Benchmark for Ta4Co2C (Fd-3m)

Lattice constant a. Calculations give 11.66 Å with PBE. In the lab it is 11.59 Å (eta (filled Ti2Ni type)).